Simulation summary

Compound & Space group & Theory & Bulk over shear modulus & Longitudinal sound speed [km/s] & Transverse sound speed [km/s] & Mean sound speed [km/s] & Debye temperature [K] & Minimum lattice thermal conductivity [W/(m K)] \\
\hline
Fe5O8 & C2/m, monoclinic & r2SCAN+U & 2.90 & 6.64 & 3.23 & 3.62 & 488 & 1.5 \\